Calculated properties

Within r2SCAN+U+rVV10, (NH4)2Ni(SO4)2·6H2O in #14 is found to have an effective mass of electrons along the crystallographic b axis of 26 m0 and an effective mass of electrons along the crystallographic c axis of 42 m0.

Ba3LaLuS6 in #167 was studied in r2SCAN+rVV10, where its distance to the convex hull equals 0.0 meV per atom, its atomisation energy per atom equals 5.59 eV/atom and its density ρ equals 4.97 g/cm^3.